crystal & system & functional & initial length of the H–C bond to the surface [Å] & Bader effective charge of the struck hydrogen atom before momentum transfer [e] & mean Bader charge on the bonded C neighbors before the kick [e] \\
\hline
α-cristobalite SiO2(101) with 4.9 Si-CH3 per nm² & recoil ejection of H from the surface, PKA: outermost H with 1 H–C bond to the surface, direction: outward normal, cell: 1.63 nm², temperature: 0 K & r2SCAN meta-GGA & 1.09 & 0.02 & -0.81 \\